Formula, Symmetry, Case, Theory, Remark, Result, observed
Cs4BaBr6, R-3c, -, r2SCAN meta-GGA, -, electron band mass 0.40 m₀, -
LiPbAlAs2, Pmmm, -, r2SCAN meta-GGA, -, N(E) within ~0.2 eV of EF 0.456 states/eV per atom, -
WMoTe4, P-6m2, +0.8% uniaxial strain along [1-100], vdW-DF-cx, -, mean atomic volume 25.2 Å3/atom, -
HfSiO4, P-421m, on the lattice of HfTiO4, r2SCAN meta-GGA, -, orientationally averaged effective hole mass (harmonic average) 2.502 m₀, -
SrPbZr2O6, Pmm2, "-3.6% uniaxial strain along [010], other dimensions held", HSE06@PBE, "doubtful: the step to a band edge, which was taken from another method's bands, may not hold here", calculated direct band gap 5.038 eV, -
defect chalcopyrite CdIn2Te4, I-4, -, DFT-LDA, -, orientationally averaged effective hole mass (harmonic average) 0.150 m₀, -
21R-SiC, R3m, +1.5% uniaxial strain along [0001], SevenNet-0 (machine-learned potential), -, E(ε) − E(0) 2.821 meV/atom; longitudinal stress in uniaxial tension (+) or compression (−) 5.729 GPa, -
CaRuO2S, P4/mmm, -, MACE-MPA-0 (machine-learned potential), -, E_f -1.33 eV per atom, -
PtNi5, C2/m, -, EAM (force field), -, mean atomic volume 11.2 Å3/atom, -
Mo4S5Se3, P3m1, -1% biaxial strain in the (0001) plane, r2SCAN+D3(BJ), -, mean atomic volume 18.5 Å3/atom, -
MoSeTe, P-6m2, -, PBE+D3(BJ), -, mean atomic volume 21.8 Å3/atom, -
TiW, Pm-3m, "+2.4% uniaxial strain along [111], other dimensions held", DFT (PBE), -, wavenumber of the lowest-lying optical phonon at the Brillouin zone centre (negative if imaginary) 225.6 1/cm, -
BiSbI6, -, "two-dimensional crystal, -2% uniaxial strain along a shortest lattice vector", DFT (PBE), -, ionization potential 6.31 eV, -
indium monosulfide, P63mc, -, DFT (PBEsol), -, E_f -0.30 eV per atom, InS (Pnnm): formation enthalpy -133.9 kJ/mol (298 K)
MoCo3GeSi3, R3, -, DFT (PBEsol), -, E_f -0.41 eV per atom, -
PtCoOSe, R3m, +2.25% uniaxial strain along [1-100], PW91, -, mean atomic volume 14.5 Å3/atom, -